Simulation summary

InSn₂ (#4)
functional: GGA-PBE
shortest interatomic distance: 3.056 Å

ordered RuGe₀.₅Si₀.₅ (#4)
functional: GGA-PBE
shortest interatomic distance: 2.410 Å

Zn2SO (Cm)
functional: GGA-PBEsol
shortest interatomic distance: 1.960 Å

CoGeIrSi (#4)
functional: r²SCAN
shortest interatomic distance: 2.289 Å

LuGaO3 (C2/m)
functional: GGA-PBEsol
shortest interatomic distance: 1.827 Å

ordered AlP₀.₄As₀.₆ (#8)
functional: GGA-PBEsol
shortest interatomic distance: 2.374 Å

HfTiO4 (C2/m)
functional: GGA-PBEsol
shortest interatomic distance: 1.877 Å

AgCu₂Sn (#11)
functional: GGA-PBE
shortest interatomic distance: 2.613 Å

ordered MgS₀.₅Te₀.₅ (#8)
functional: GGA-PBE
shortest interatomic distance: 2.462 Å